* ScOBr [Pnma]: HSE06 theoretical band gap 4.75 eV
* BaAgP [P63/mmc]: DD-r2SCANH with spin-orbit coupling theoretical band gap 0.81 eV
* AgMgBe2AlTe5 [C2]: r2SCAN+rVV10 theoretical band gap 2.24 eV
* LaBiTh2O4 [P4/mmm]: HSE06 theoretical band gap 0.81 eV
* ZnBe3Se4 [I-42m]: DD-RSH-CAM with spin-orbit coupling theoretical band gap 3.80 eV
* Sc25Pt4Au21Sn21Sb4 [R3m]: HSE06 theoretical band gap 0.41 eV
* Li2Sn2Te3 [R-3m]: r2SCAN+rVV10 theoretical band gap 0.55 eV
* HfI2 [P63/mmc]: HSE06 theoretical band gap 0.83 eV
* GeSi2N4 [Cc]: HSE06 theoretical band gap 5.24 eV
* KYSnS4 [P-1], start: r²SCAN: GW (G₀W₀@r2SCAN) theoretical band gap 3.20 eV
* Li2CuVSe4 [P-42m]: HSE06 theoretical band gap 2.01 eV
* CsAsP2O7 [C2]: HSE06 theoretical band gap 6.31 eV
* SrSn2Bi [P4/mmm]: r2SCAN theoretical band gap 0.00 eV
* Chevrel-phase UMo6S8: HSE06 theoretical band gap 1.00 eV
* HgBe2Te3 [Cc]: HSEsol theoretical band gap 2.10 eV
* Sc2Ti3Ni4ZnSn5 [Imm2]: r2SCAN theoretical band gap 0.30 eV